Computed values

Task: estimate the AM05 result for BaSrMgPd (R3m).
Answer: calculated band gap 0.00 eV

Q: What does WC give for Pb2ZnReO6 (I4/m)?
A: The net moment is 0.05 μB per atom.

Task: estimate the vdW-DF-cx result for TiTaNbRu3 (P4mm).
Answer: density of states within about 0.4 eV of the Fermi level 0.755 states/eV per atom

Q: What does hybrid DFT (HSE06) give for a BaNbRhAs2(100) slab (I-4m2) (6.1 Å film) (remark: doubtful: it includes the strain energy of another functional's geometry)?
A: The surface energy is 1.29 J/m².

Task: estimate the DFT-PBEsol result for a SrAu2AgZn2(11-20) slab (P-3m1) (4.5 Å film) (remark: doubtful).
Answer: density of states within about 0.2 eV of the Fermi level 0.355 states/eV per atom

Q: What does DFT (r2SCAN) give for Cu3VSeS3 (R3m)?
A: The volume is 20.0 Å³ per atom.

Q: What does DFT (r2SCAN) give for a neutral Ge vacancy in Ta5BGe3 (P63/mcm) (36-atom cell)?
A: The density of states within about 0.4 eV of the Fermi level is 0.392 states/eV per atom.

Q: What does DFT-PBEsol give for the (100) surface of Ag7Al3 (P-1) (7.8 Å film) (remark: doubtful)?
A: The density of states within about 0.2 eV of the Fermi level is 0.283 states/eV per atom.